- CuCdHgAs2O8 [P1]: HSE06 hybrid DFT (remark: doubtful: the cell and its end members may not have kept one structure) energy relative to the composition-weighted average of CuCd2As2O8 and CuHg2As2O8 in their P-1 forms 8.745 meV per atom